## monoclinic Ga2O3, pair made of Ga-site Sn and a native O interstitial, charge 0, spin 1/2, on the Ga site with 6 O at a mean 2.00 Å, about C1 symmetry, nucleus: Ga with 5 O at 1.83 to 2.22 Å, 2.22 Å from the atom with the most spin
DD-PBE0 on HSE06 geometries results
remark: this charge is never the stable one
⁶⁹Ga quadrupolar coupling constant CQ: 23.3 MHz
Voronoi atomic spin population ρ: -0.008 electrons

## rhodium silicide RhSi (Pnma, orthorhombic), C atoms randomly occupying interstitial sites, 6.0 per 100 lattice sites, atoms at rest, averaged over directions
PBEsol + Kubo-Greenwood results
remark: not checked against measurements; the host has few or slow carriers, so it may be off severalfold; the interstitials may not be on their most stable site; a cell changed shape, which a film might not allow
residual resistivity ρ0: 224 μΩ·cm
concentration-normalised residual resistivity of the defects: 37 μΩ cm per % of sites

## CH2CHN(CH2)CH2* → CH2CHNCH2* + CH2* on Al-terminated Ni2Al3(10-11)
rev-vdW-DF2 results
remark: not checked against measurements
reaction energy E_rxn, non-interacting separate adsorbates: -0.90 eV

## amorphous In-Ga mixed oxide with a molar In-to-Ga ratio of 1:5, defect-free, quenched sample 3
r2SCAN ΔSCF results
remark: such values missed their lab check; a learned potential made the glass
avg. O 1s − In 3d BE separation shift (sample minus In2O3 crystal): 0.42 eV
Δ(ΔBE) vs. crystalline β-Ga2O3 (mean O 1s BE minus mean Ga 2p BE): -0.10 eV

## reaction of adsorbed IrF with adsorbed H to give adsorbed Ir and adsorbed HF on the (100) surface of iridium
optB88-vdW//rev-vdW-DF2 results
remark: this method puts whole depositions too far uphill
reaction energy E_rxn, non-interacting separate adsorbates: 1.44 eV

## otherwise H-covered InN(0001), reaction SiH2Cl2(g) + NH2* → NH(SiH2Cl)* + HCl(g) (exchange with a surface group; the two bonds swap partners) at a surface In atom, H on three top atoms in four, a neighbouring In bears H, 1.30 nm² cell
r2SCAN+rVV10 results
remark: the surface rearranged as it relaxed
change in zero-point energy on adsorption, before reaction: 0.01 eV
difference in zero-point energy between the separated products and the separated reactants (products minus reactants): -0.14 eV

## amorphous In-Ga-Zn oxide (In:Ga:Zn = 5:1:6), O atom (bonded to 2 In and 1 Zn; 2.78 Å from the defect) at an O vacancy holding two H (charge 0; as one H on metal and a hydroxyl; the missing O was bonded to 2 In and 1 Ga; nearest metals Ga at 1.9 Å, In at 2.3 Å, In at 2.5 Å, Zn at 3.2 Å and Zn at 3.8 Å)
LAK on r2SCAN geometries results
remark: such values missed their lab check; a learned potential made the glass; it may ionize in a larger cell
¹⁷O C_Q: 5.89 MHz

## NbN (P-6m2), added Ta atom, having taken the site of one Nb, which it pushed off
r²SCAN results
QTAIM atomic charge q(Ta): 1.80 e
local magnetic moment on Ta: 0 μB
Ω_rel: 33.4 Å^3
minimum Ta-N distance: 2.11 Å

## luzonite Ga3AlAs4 (P-43m, cubic), Al-site Er, an ordered alloy, with the pure elements as reservoirs
rev-vdW-DF2 with HSE06 band edges results
remark: the guest's 4f shell is frozen; not checked against measurements
formation energy with the Fermi level at midgap: 0.35 eV
preferred defect charge q with the electron chemical potential at mid-gap: 0.00 e

## amorphous InGaZnO4 with a surface OH density of 6.9 nm⁻², band of the bend of OH bonded to Ga and In (mixed with the bend of OH bonded to two Zn; the 3rd highest in wavenumber of 4 such; one mode per cell) at the reacting site after the step O-H* + WF6 → O-WF5* + HF, 1.2 nm² cell
r2SCAN+rVV10 results
remark: not checked against measurements; one small patch, and a learned potential made the glass; the product may have lower forms
out-of-plane IR intensity per cell: 0.3 km/mol

## the aqueous cleavage of the Al-As bond of AlCl2(H2O)-AsH2 (a cluster model of AlAs) by HBr, 3 further explicit waters, etchant at 1 mol/L, its parts already together, an alternative to the lowest path found, a path on which the metal first binds the new group
PBE0-D3(BJ)/SMD//B3LYP-D4 results
remark: this method missed its lab check; the metal has fewer neighbors than in many solids, so may react far more easily than its film; the metal may hold too few waters; ωB97M-V's barriers on metals are below measured ones
Gibbs energy of activation at 25 °C taken as the largest increase from the reactants or any preceding minimum: 46.2 kJ mol⁻¹

## α-Al2O3, O-site S, charge +4, S relaxed off the site, like an interstitial beside a vacancy, no free-carrier scattering, averaged over directions
r2SCAN + T-matrix and Boltzmann transport results
remark: this method missed its lab check on dopants that give free carriers; the defect's scattering is probably a little low
defect concentration for a 10% reduction in lattice thermal conductivity at 300 K: 1.3e+19 cm⁻³
defect concentration for a 50% reduction in lattice thermal conductivity at 300 K: 1.9e+20 cm⁻³

## amorphous In-Ga mixed oxide with a molar In-to-Ga ratio of 1:2, Ga atom (bonded to 5 O; 3.81 Å from the defect) at an O vacancy holding one H (charge +1; as H on metal; the missing O was bonded to 1 In and 3 Ga; nearest metals Ga at 1.9 Å, Ga at 1.9 Å, Ga at 2.4 Å, In at 2.7 Å and Ga at 3.2 Å)
LAK on r2SCAN geometries results
remark: such values missed their lab check; a learned potential made the glass
⁷¹Ga quadrupole coupling constant (C_Q): -22.4 MHz

## cristobalite-like GeSe2 (I-42d, tetragonal), P at an interstitial site
HSE06 results
remark: a lower state may be missing; the guest may have taken a host atom's site; a charge may not be stable; the host's gap may be too narrow; this method missed its lab check
trap level Et − Ev (3+/+): 0.14 eV
trap depth Ec − Et (3+/+): 2.31 eV

## (001) facet of monoclinic-phase HfO2, fluorinated to 7.6 bridging F per nm², N atom (bonded to H and 2 Si) of intact adsorbed SiMe3(NHSiMe3), coverage 0.95 per nm²
PBEsol ΔSCF on r2SCAN+rVV10 geometries results
remark: not checked against measurements; one of several forms of this termination; the surface is metastable, as it has a lower form
ΔBE(N 1s) relative to N bonded to H and 2 Si in gas-phase SiMe3(NHSiMe3): -0.01 eV

## amorphous form of In2O3, O atom (neighbours In at 2.13 Å (which has 5 O), In at 2.13 Å (5 O), In at 2.26 Å (6 O), In at 2.27 Å (6 O)), defect-free, quenched sample 5
r²SCAN results
remark: not checked against measurements; a learned potential made the glass
O 1s BE shift (initial state only) vs. mean O BE of the defect-free film: 0.55 eV